Computed values

Crystal & Space group & Case & Theory & Exfoliation energy in HSE06+MBD-FI [meV/Å²] \\
\hline
HfZrS6 & Pm & scheme: MBD-FI, parts: layers & HSE06+MBD-FI (on r2SCAN+rVV10's structures) & 16.7 \\